Computed values

- beta-Ga2O3 [C2/m], Cl on O's site next to Zn on Ga's site, charge 0, on the O site with 3 Ga at 1.84 to 1.94 Å and the Ga site with 4 O at 1.84 to 1.87 Å, atom: Cl with 2 Ga at 2.34 to 2.35 Å, 1 Zn at 2.35 Å and 5 O at 2.87 to 2.90 Å, part of the defect: r2SCAN ΔSCF (remark: such values missed their lab check, which had only other elements) Cl 2p core-level shift with respect to Cl_O in the +1 charge state -0.74 eV, initial-state contribution to the Cl 2p core-level shift relative to substitutional Cl on the O site in charge state +1 -0.74 eV, final-state contribution to the Cl 2p core-level shift relative to Cl on the O site in charge state +1 0.00 eV